DFT results

## amorphous In-Ga oxide (In:Ga = 3:1), O atom (bonded to 3 In and 1 Ga at 1.87 to 2.33 Å), defect-free, quenched sample 5
LAK on r2SCAN geometries results
remark: such values missed their lab check; a learned potential made the glass
¹⁷O QCC (C_Q): -2.40 MHz

## amorphous SiO2 surface with 4.1 OH groups per nm², band of the symmetric C-H stretch of CH3 bonded to C (2 modes per cell) at the reacting site before the step O-H* + (O)2Hf(NEtMe)2* → (O)3Hf(NEtMe)* + HNEtMe (earlier: Hf(NEtMe)4 binds at O-H and loses NEtMe as HNEtMe, then the grafted group loses NEtMe as HNEtMe to another O-H), 1.5 nm² cell
rev-vdW-DF2 results
remark: one small patch, and a learned potential made the glass
average bond length for the stretching mode: 1.103 Å

## Al4Sb3As [P-43m, No. 215], Cu dopant on an Al site (CuAl), an ordered alloy, in the growth that favours it most, with chemical potentials relative to the elements of -0.11 eV for Cu and -0.48 eV for Al
r2SCAN+rVV10 with HSE06 band edges + a polaron self-interaction correction results
remark: not checked against measurements
formation energy (charge -1, Fermi level at VBM): 2.14 eV
formation energy (EF = Eg/2): 1.43 eV

## Pt diffusion along the (10-12)[1-210] symmetric tilt grain boundary in hcp Ru
r2SCAN results
remark: this method missed its lab check
activation enthalpy of diffusion in the [1-210] direction, including any defect formation enthalpy: 3.85 eV
activation enthalpy of diffusion in the [10-1-1] direction, including any defect formation enthalpy: 4.14 eV
activation energy difference relative to bulk diffusion, along the easiest direction: -1.17 eV
activation energy in the easiest direction minus the bulk value, plus the segregation energy: -1.36 eV

## dissociation of adsorbed Ir(CH2CHCH2)3 into adsorbed Ir(CH2CHCH2)2(CH2CCH2) and H on CH2CHCH2-precovered Ir(111) (1.9 CH2CHCH2 per nm²), 1.61 nm² cell
optB88-vdW//rev-vdW-DF2 results
remark: the same calculation in rev-vdW-DF2 missed its lab check on clean surfaces' barriers; it binds differently on the clean surface
change in transition-state energy from the clean surface, with both energies relative to the gas: 0.38 eV

## Al(C2H5)2* → Al(C2H5)* + C2H5* on Al-terminated NiAl(100)
harmonic transition-state theory on r2SCAN+rVV10//rev-vdW-DF2 results
remark: the same calculation in rev-vdW-DF2 missed its lab check on barriers
log10(kf/s⁻¹) at 200 °C: 10.2
log10(kf/s⁻¹) at 300 °C: 10.6
log10(kf/s⁻¹) at 400 °C: 10.8
300 °C reverse rate constant per site at unit coverages, log10(k/s⁻¹): 3.5

## amorphous Ga-Zn-O with Ga:Zn = 1:1, Zn atom (bonded to 4 O; 2.81 Å from the defect) at interstitial H (charge +1; as a hydroxyl; nearest metals Ga at 2.4 Å, Ga at 2.5 Å, Zn at 2.8 Å, Zn at 2.8 Å and Ga at 3.0 Å)
HSE06 on r2SCAN geometries results
remark: such values missed their lab check; a learned potential made the glass
⁶⁷Zn C_Q: 18.2 MHz

## (2×1)-reconstructed Ge(100) surface with one Ge–OH and one Ge–H per dimer, all Ge–OH on the same side of the row, Cl atom (in Cl3Zr; bonded to Zr; one of 3 alike) of reacted ZrCl4 (split into Cl3HOZr (with OH from the slab, on O) and Cl (on Ge)), coverage 0.78 per nm²
HSE06 ΔSCF on r2SCAN+rVV10 geometries results
remark: its lab check passed, but had no case like this; other products may be lower
EB(Cl 2p3/2) (adsorbate-free surface E_vac = 0, calibrated to one experimental line): 203.57 eV